Simulation summary

Calculations on an O atom (bonded to 1 In, 1 Ga and 2 Zn at 1.88 to 2.29 Å) in non-crystalline In–Ga–Zn oxide with [In]:[Ga]:[Zn] = 1:4:1 (defect-free, melt-quenched sample 3) with r2SCAN (remark: such values missed their lab check; a learned potential made the glass) yield a quadrupole coupling C_Q of ¹⁷O of 2.63 MHz and a field-gradient asymmetry η of 0.88.